[Tersoff (force field)] wurtzite ZnO, -0.5% biaxial strain in the (0001) plane: E_strain = 0.408 meV per atom, mean biaxial stress (tension positive) = -1.115 GPa
[DFT (LDA)] CdCl2-type CdBr₂, +4.5% uniaxial strain along [11-20]: E_strain = 6.646 meV per atom, uniaxial normal stress (compression negative) = 1.742 GPa
[MACE-MPA-0 (machine-learned potential)] InB₃N₄ (P-43m), +1.5% biaxial strain in the (001) plane, other dimensions held: E_strain = 6.099 meV per atom, mean biaxial stress (tension positive) = 7.901 GPa
[PET-OMat-S (machine-learned potential)] hcp Cd (P63/mmc), +3% shear strain between [0001] and [11-20]: E_strain = 0.482 meV per atom, τ = 0.198 GPa
[PET-MAD-S 1.6 (machine-learned potential)] C15 SrIr₂, +1.5% biaxial strain in the (001) plane: E_strain = 4.820 meV per atom, mean biaxial stress (tension positive) = 2.609 GPa
[DFT-PBEsol] zinc-blende CdTe (F-43m), +2.25% biaxial strain in the (111) plane, other dimensions held: E_strain = 9.350 meV per atom, mean biaxial stress (tension positive) = 1.992 GPa
[WC] α-Li₂O, +0.75% shear strain between [001] and [110]: E_strain = 0.073 meV per atom, τ = 0.379 GPa
[DFT-PBE] antifluorite Mg₂Si, +1.2% uniaxial strain along [111]: E_strain = 1.020 meV per atom, uniaxial normal stress (compression negative) = 1.243 GPa
[DFT-r2SCAN] HfSiC₂ (P-4m2), +1% biaxial strain in the (001) plane: E_strain = 2.275 meV per atom, mean biaxial stress (tension positive) = 2.755 GPa
[EAM (force field)] body-centered cubic Ta, +1.5% biaxial strain in the (001) plane: E_strain = 5.765 meV per atom, mean biaxial stress (tension positive) = 3.422 GPa
[r²SCAN+rVV10] brucite MgH₂O₂, +2% biaxial strain in the (0001) plane: E_strain = 3.697 meV per atom, mean biaxial stress (tension positive) = 4.221 GPa
[vdW-DF-C09] SrGaGeH (P3m1), +3% biaxial strain in the (0001) plane, other dimensions held: E_strain = 16.27 meV per atom, mean biaxial stress (tension positive) = 4.226 GPa
[WC] B1 SrSe, +1.5% biaxial strain in the (001) plane: E_strain = 4.618 meV per atom, mean biaxial stress (tension positive) = 1.596 GPa
[PET-OMAD-S (machine-learned potential)] rock-salt ZrN (Fm-3m), +1% uniaxial strain along [110]: E_strain = 1.030 meV per atom, uniaxial normal stress (compression negative) = 2.803 GPa
[LAK] ordered Sn₀.₂₅Si₀.₇₅ (P3m1), +2% biaxial strain in the (0001) plane: E_strain = 10.60 meV per atom, mean biaxial stress (tension positive) = 3.421 GPa
[DFT (LDA)] NaSbF6 (Fm-3m), +1.5% uniaxial strain along [111]: E_strain = 0.056 meV per atom, uniaxial normal stress (compression negative) = 0.106 GPa
[Stillinger-Weber (force field)] wurtzite ZnS, +1.6% biaxial strain in the (0001) plane: E_strain = 2.892 meV per atom, mean biaxial stress (tension positive) = 1.468 GPa
[DFT (LDA)] BN (Fmm2), +3% biaxial strain in the (010) plane: E_strain = 50.73 meV per atom, mean biaxial stress (tension positive) = 29.54 GPa
[DFT-PBEsol] α-GeTe (R3m), -3% uniaxial strain along [1-100], other dimensions held: E_strain = 8.373 meV per atom, uniaxial normal stress (compression negative) = -3.364 GPa
[DFT-PBEsol] villiaumite (NaF), +1% uniaxial strain along [111]: E_strain = 0.247 meV per atom, uniaxial normal stress (compression negative) = 0.680 GPa
[PET-OMat-S (machine-learned potential)] TiSi₃C₄ (P-4m2), +1% biaxial strain in the (001) plane: E_strain = 2.372 meV per atom, mean biaxial stress (tension positive) = 3.347 GPa
[TPSS] GaBNP (P3m1), +3.6% biaxial strain in the (0001) plane: E_strain = 34.95 meV per atom, mean biaxial stress (tension positive) = 12.48 GPa
[DFT-r2SCAN] SiSn (P63mc), +2.25% biaxial strain in the (0001) plane: E_strain = 12.76 meV per atom, mean biaxial stress (tension positive) = 3.217 GPa
[DFT-PBEsol] 4H-Ag, -1.5% biaxial strain in the (0001) plane (remark: doubtful): E_strain = 5.716 meV per atom
[PET-OMat-S (machine-learned potential)] CdAs2 (I4122), -0.8% biaxial strain in the (001) plane: E_strain = 0.443 meV per atom, mean biaxial stress (tension positive) = -0.340 GPa
[PET-OMAD-S (machine-learned potential)] Ge₅Si (P3m1), +2.25% biaxial strain in the (11-20) plane: E_strain = 10.12 meV per atom, mean biaxial stress (tension positive) = 3.121 GPa
[DFT-PBEsol] Al₃NP₂ (P3m1), -0.8% biaxial strain in the (11-20) plane: E_strain = 1.447 meV per atom, mean biaxial stress (tension positive) = -1.708 GPa
[PET-MAD-S 1.6+D3(BJ) (machine-learned potential)] Cs₂PbCl₆ (Fm-3m), -2.4% biaxial strain in the (001) plane: E_strain = 2.953 meV per atom, mean biaxial stress (tension positive) = -0.667 GPa
[PET-OMAD-S (machine-learned potential)] hcp Mg (P63/mmc), -1.5% biaxial strain in the (0001) plane: E_strain = 2.555 meV per atom, mean biaxial stress (tension positive) = -1.274 GPa
[MACE-MPA-0 (machine-learned potential)] AgAlS₂ (P3m1), +1.5% uniaxial strain along [0001]: E_strain = 1.697 meV per atom, uniaxial normal stress (compression negative) = 1.920 GPa
[SCAN] Pb₂SnS₂Se (I4/mmm), +1.5% biaxial strain in the (001) plane: E_strain = 4.982 meV per atom, mean biaxial stress (tension positive) = 1.977 GPa
[PET-OMAD-S (machine-learned potential)] zinc-blende AlAs (F-43m), -3.6% uniaxial strain along [110]: E_strain = 9.751 meV per atom, uniaxial normal stress (compression negative) = -3.793 GPa